Computed values

PBEsol ΔSCF on HSE06 geometries predicts that a Si atom (bonded to 1 H at 1.48 Å, 2 O at 1.63 to 1.64 Å and 1 Si at 2.36 Å; bonded to the added H; 0.1 Å into the Si0.75Ge0.25 from the interface) at interstitial H (charge 0; spin moment 1 μB; 0.9 Å into the amorphous SiO2 from the interface) in a stack of SiO2 on Si0.75Ge0.25(001) strained to Si (remark: atoms' shifts narrowly missed their lab check; one small model of the interface; the alloy is an ordered stand-in; the frozen core made Si's shifts 12% too large in test molecules) has an initial-state part of the Si 2p shift (relative to the same atom without the defect) of -0.09 eV and a final-state (screening) part of the Si 2p shift (relative to the same atom without the defect) of 0.20 eV.